Simulation summary

According to DFT (r2SCAN), the scandium osmium boride ScOs₃B₄ (space group Cmcm) has an interband ε2 (0.5 eV) of 1.7, an interband ε2 (0.75 eV) of 3.2, an interband ε2 (1 eV) of 4.8, an interband ε2 (1.25 eV) of 9.8, an interband ε2 (1.5 eV) of 11 and an interband ε2 (2 eV) of 15.
At the DFT (r2SCAN) level, intermetallic LaIrIn₄ (space group Pmma) shows an interband ε2 (3 eV) of 16 and an interband ε2 (5 eV) of 7.8.
According to DFT (r2SCAN), titanium diarsenide (TiAs₂) (space group C2/m) has an interband ε2 (3 eV) of 20 and an interband ε2 (5 eV) of 12.
At the r2SCAN+rVV10 level, TaSeS (space group R3m) shows an interband ε2 (0.5 eV) of 0.00, an interband ε2 (0.75 eV) of 0.55, an interband ε2 (1 eV) of 2.2, an interband ε2 (1.25 eV) of 1.1, an interband ε2 (1.5 eV) of 4.6 and an interband ε2 (2 eV) of 3.9.
According to r2SCAN+rVV10, the scandium tin telluride Sc₄SnTe₃ (space group I4/mmm) has an interband ε2 (0.5 eV) of 11, an interband ε2 (0.75 eV) of 7.0, an interband ε2 (1 eV) of 7.8, an interband ε2 (1.25 eV) of 8.9, an interband ε2 (1.5 eV) of 10 and an interband ε2 (2 eV) of 11.
According to DFT (r2SCAN), the yttrium zirconium aluminum nitride Y₂ZrAlN (space group P4/mmm) has an interband ε2 (0.5 eV) of 1.1, an interband ε2 (0.75 eV) of 3.5, an interband ε2 (1 eV) of 5.4, an interband ε2 (1.25 eV) of 12, an interband ε2 (1.5 eV) of 18 and an interband ε2 (2 eV) of 26.
At the DFT (r2SCAN) level, Hf3Cu2Ga4 (space group C2/m) shows an interband ε2 (3 eV) of 14 and an interband ε2 (5 eV) of 13.
According to DFT (r2SCAN), intermetallic PrAgSn (space group P6₃mc) has an interband ε2 (3 eV) of 13 and an interband ε2 (5 eV) of 7.7.
According to r2SCAN+rVV10, intermetallic SrYBi₂ (space group R-3m) has an interband ε2 (3 eV) of 4.9 and an interband ε2 (5 eV) of 9.2.
According to DFT (r2SCAN), Zr2Rh (space group I4/mcm) has an interband ε2 (0.5 eV) of 80, an interband ε2 (0.75 eV) of 61, an interband ε2 (1 eV) of 36, an interband ε2 (1.25 eV) of 36, an interband ε2 (1.5 eV) of 32 and an interband ε2 (2 eV) of 26.
According to r2SCAN+U+rVV10, the indium vanadium fluoride InVF₂ (space group R-3m) has an interband ε2 (3 eV) of 2.2 and an interband ε2 (5 eV) of 0.74.
According to DFT (r2SCAN), ordered Ba₀.₅Sr₀.₅Ag (space group Amm2) has an interband ε2 (3 eV) of 4.1 and an interband ε2 (5 eV) of 2.9.
At the DFT (r2SCAN) level, Mg3Pd7P4 (space group C2/m) shows an interband ε2 (0.5 eV) of 67, an interband ε2 (0.75 eV) of 42, an interband ε2 (1 eV) of 34, an interband ε2 (1.25 eV) of 26, an interband ε2 (1.5 eV) of 20 and an interband ε2 (2 eV) of 11.
At the DFT (r2SCAN) level, intermetallic Sc₂Hf₂Zr₅ (space group C2/m) shows an interband ε2 (3 eV) of 14 and an interband ε2 (5 eV) of 6.7.
According to DFT (r2SCAN), La2NSe (space group R3m) has an interband ε2 (0.5 eV) of 0.00, an interband ε2 (0.75 eV) of 0.57, an interband ε2 (1 eV) of 3.0, an interband ε2 (1.25 eV) of 6.5, an interband ε2 (1.5 eV) of 9.1 and an interband ε2 (2 eV) of 3.8.
According to DFT (r2SCAN), ordered Ta₀.₂Nb₀.₈Rh (space group P4/mmm) has an interband ε2 (0.5 eV) of 44, an interband ε2 (0.75 eV) of 29, an interband ε2 (1 eV) of 21, an interband ε2 (1.25 eV) of 18, an interband ε2 (1.5 eV) of 20 and an interband ε2 (2 eV) of 36.